SrNi4Cu8 (I4/mmm) was studied in linear response in r2SCAN, where its total EPC strength equals 0.15.
ZrSnSe4 (Imm2) was studied in r2SCAN's bands fitted to HSE06's (with spin-orbit coupling), where its bandgap of the input band structure (HSE06 with SOC) equals 1.09 eV.
Within HSE, AgZn2F5 (Cmcm) is found to have a theoretical electronic band gap of 3.42 eV.
Hf6CoBi2 (P-62m) was studied in Eliashberg theory (on r2SCAN's linear response, with PBEsol's spin-orbit correction), where its product λ⟨ω²⟩ of EPC constant and mean square phonon frequency in r2SCAN, with any SOC correction equals 89 meV² and its r2SCAN logarithmically averaged phonon energy ħω_log, with the spin-orbit coupling correction if any equals 9.1 meV.
ZrNi3Ge2 (Pnma) was studied in r²SCAN, where its volume per atom equals 14.0 Å³ per atom.
AgAuSe (C2/m) was studied in r²SCAN, where its net magnetic moment μ equals 0.00 μ_B/atom.
NbMo2O6 (P4_2/mnm) was studied in r²SCAN, where its modulus of rigidity (G) equals 91 GPa and its modulus of elasticity equals 240 GPa.
Y6WO12 (R-3) was studied in HSE, where its theoretical minimum direct band gap equals 4.60 eV.